First-principles data

Calculations on BeCuAsO4 [I-4] with r2SCAN yield an energy offset between the first and second valence bands of 0.43 eV.
With r2SCAN, we obtain for SnCu2S2 [Pm] an energy offset between the first and second valence bands of 0.04 eV.
With r2SCAN, we obtain for Ga2GeO4 [Ama2] an energy offset between the first and second valence bands of 0.20 eV.
With r²SCAN+rVV10, we obtain for Ag3ZrBr7 [Cm] an energy offset between the first and second valence bands of 0.44 eV.
Calculations on InNaCs2F6 [Fm-3m] with r2SCAN yield an energy offset between the first and second valence bands of 0.00 eV.
Calculations on ScB3O6 [C2] with r2SCAN yield an energy offset between the first and second valence bands of 0.57 eV.
With r2SCAN, we obtain for KTeF5 [Pbcm] an energy offset between the first and second valence bands of 0.00 eV.
With r²SCAN+rVV10, we obtain for Sn2USrS6 [R3] an energy offset between the first and second valence bands of 0.31 eV.
Calculations on Na2Li2SrBi2 [R-3m] with r²SCAN+rVV10 yield an energy offset between the first and second valence bands of 0.00 eV.
With r²SCAN+rVV10, we obtain for C11H6F5NO2 [P-1] an energy offset between the first and second valence bands of 0.07 eV.
With r²SCAN+rVV10, we obtain for BaNaBSe3 [C2/m] an energy offset between the first and second valence bands of 0.02 eV.
Calculations on CaSr4F10 [I4/m] with r2SCAN yield an energy offset between the first and second valence bands of 0.00 eV.
With r²SCAN+rVV10, we obtain for TaF5 [Cc] an energy offset between the first and second valence bands of 0.00 eV.
Calculations on Y5LiS8 [I-4] with r2SCAN yield an energy offset between the first and second valence bands of 0.00 eV.
With r²SCAN+rVV10, we obtain for AuCsP2S7 [C2/c] an energy offset between the first and second valence bands of 0.00 eV.
Calculations on SnAg2SiTe4 [Fmm2] with r²SCAN+rVV10 yield an energy offset between the first and second valence bands of 0.19 eV.
With r²SCAN+rVV10, we obtain for C12H12N6O4 [P-1] an energy offset between the first and second valence bands of 0.02 eV.
Calculations on K2CdZnAs2 [Ibam] with r²SCAN+rVV10 yield an energy offset between the first and second valence bands of 0.00 eV.
With r²SCAN+rVV10, we obtain for UPb2Tl2S6 [C2/m] an energy offset between the first and second valence bands of 0.05 eV.
Calculations on NaCs2BrF6 [I4/mmm] with r2SCAN yield an energy offset between the first and second valence bands of 0.00 eV.
Calculations on NH4H2PO3 [P2_1/c] with r²SCAN+rVV10 yield an energy offset between the first and second valence bands of 0.00 eV.
With r2SCAN, we obtain for ZrPbBa2O6 [Fm-3m] an energy offset between the first and second valence bands of 0.00 eV.
With r2SCAN, we obtain for SnBaTeO6 [P312] an energy offset between the first and second valence bands of 0.00 eV.
Calculations on WInO4Cl [C2/m] with r2SCAN yield an energy offset between the first and second valence bands of 0.03 eV.
With r2SCAN, we obtain for SnPtSe [P2_13] an energy offset between the first and second valence bands of 0.27 eV.
Calculations on C13H14FNO2S2Si [P-1] with r²SCAN+rVV10 yield an energy offset between the first and second valence bands of 0.10 eV.
Calculations on ULiCsF8 [I-4] with r2SCAN yield an energy offset between the first and second valence bands of 0.09 eV.
Calculations on TlKB2Br8 [R-3] with r²SCAN+rVV10 yield an energy offset between the first and second valence bands of 0.00 eV.
With r²SCAN+rVV10, we obtain for C12H13BN8 [P2_1] an energy offset between the first and second valence bands of 0.00 eV.
Calculations on In5LiO8 [F-43m] with r2SCAN yield an energy offset between the first and second valence bands of 0.00 eV.
With r2SCAN, we obtain for ZrOSe [P4/nmm] an energy offset between the first and second valence bands of 0.00 eV.
Calculations on MgPa2Sr3P6 [C2/m] with r²SCAN+rVV10 yield an energy offset between the first and second valence bands of 0.00 eV.